| compound | symmetry | functional | formation energy [eV/atom] |
|---|---|---|---|
| CaNPd | P4/mmm | r2SCAN meta-GGA | -0.6 |
| WMo2AlN4 | P3m1 | DFT (PBEsol) | -0.5 |
| Cs3F3O3W | R3 | TM | -2.6 |
| Al2B2P3Sb | R3m | mBEEF | -0.1 |